Computed values

Within HSE12+SOC, YLu$_{5}$WO$_{12}$ in P1 is found to have a calculated E$_{g}$^dir of 4.821 eV. L12 Fe3Ga in Pm-3m (+1.5% shear strain between [001] and [110]) was studied in r2SCAN+SOC, where its calculated E$_{gap}$ equals 0.00 eV. Zr2WRh in P4/mmm was studied in HSE, where its E$_{form}$ equals -0.43 eV per atom. Cs2RuZnC6N6 in Fm-3m was studied in revPBE0, where its calculated E$_{g}$^dir equals 6.942 eV. Within HSE, WMn2Si in Fm-3m is found to have a mean density of states in a window of roughly ±0.2 eV centred on E$_{F}$ of 0.090 states/eV per atom. MgPb$_{4}$SSe$_{4}$ in R3m was studied in DFT-LDA, where its CBM effective mass equals 0.70 m₀. Within r²SCAN, Ba$_{2}$FeSbO$_{6}$ in Fm$\bar{3}$m (remark: not the ground state) is found to have a D$_{calc}$ of 6.825 g/cm³, an avg. NN distance r$_{NN}$ of 2.181 Å, a lattice parameter a of 8.111 Å and an average Fe-site bond length (6 nearest neighbors) of 2.052 Å. Experimentally, it has a = 8.09 Å (3C ordered perovskite, high-pressure phase made at 65 kbar and 1000 C). Within r²SCAN, LiSbSe$_{2}$ in R$\bar{3}$m is found to have a CBM effective mass of 0.20 m₀. V$_{2}$MoRu in Fm$\bar{3}$m was studied in mBEEF, where its mean density of states in a window of roughly ±0.2 eV centred on E$_{F}$ equals 0.493 states/eV per atom. Within GGA-PBEsol, CsRbNaIrCl6 in F-43m is found to have a static dielectric constant κ of 7.9. Pd3Ag3Sn2 in P-6m2 was studied in r²SCAN, where its D$_{calc}$ equals 10.61 g/cm³, its avg. NN distance r$_{NN}$ equals 2.859 Å, its lattice parameter a equals 5.854 Å, its c equals 4.644 Å and its average Pd-site bond length (12 nearest neighbors) equals 2.895 Å. Nb$_{3}$Mo$_{2}$WB$_{6}$ in C2 was studied in HSE, where its mean density of states in a window of roughly ±0.4 eV centred on E$_{F}$ equals 0.296 states/eV per atom.